Computed values

We ran r2SCAN on Fe2PtAgNi4 (#123) and found that its lowest optical phonon at the zone centre (negative if imaginary) is 116.6 cm⁻¹.
When Y3Cd4Al2 (#12) is calculated with r2SCAN, the mean distance from the Cd site to its 3 nearest neighbours is 2.780 Å.
We ran HSE06 on In4BNP4 (#160) (-3.6% strain along [0001], no Poisson relaxation) and found that its calculated band gap is 0.41 eV.
When ZnMnF6 (#149) is calculated with WC, the energy of formation is -2.27 eV/atom.
We ran EV93 on Al4B3N3As4 (#160) and found that its calculated band gap is 0.00 eV.
We ran PBEsol on CuCr2S4 (I41/amd) (-1% biaxial strain in the (001) plane) and found that its density of states within about 0.4 eV of the Fermi level is 0.430 states/eV per atom, its spin polarisation near the Fermi level is 79.62 %, its largest spin moment on one atom is 2.614 μB, its energy relative to the unstrained cell is 1.768 meV/atom and its mean in-plane stress, positive in tension is -1.630 GPa.
When SiGe2C (#156) is calculated with mBEEF, the density of states within about 0.2 eV of the Fermi level is 0.213 states/eV per atom.
When Mg4RuCu3 (#123) is calculated with PET-OMat-S (machine-learned potential), the energy of formation is -0.02 eV/atom.
We ran HISS on HfZr2Ru4Ge2Si2 (#71) and found that its density of states within about 0.4 eV of the Fermi level is 0.361 states/eV per atom.
We ran PBEsol on Mn3Co2PtNi2 (#42) (+2.4% (001) biaxial strain, out-of-plane dimension fixed) (remark: doubtful) and found that its net moment is 0.00 μB/atom.
In the lab, TaB2 (P6/mmm) shows a formation enthalpy of -209.2 kJ/mol (hexagonal, 298 K). We ran SCAN on AlB2-type TaB2 (#191) and found that its energy of formation is -0.60 eV/atom.
When IrB (Cmcm) (+3% biaxial strain in the (010) plane) is calculated with PBEsol, the density of states within about 0.2 eV of the Fermi level is 0.110 states/eV per atom, the energy relative to the unstrained cell is 34.19 meV/atom and the mean in-plane stress, positive in tension is 15.71 GPa.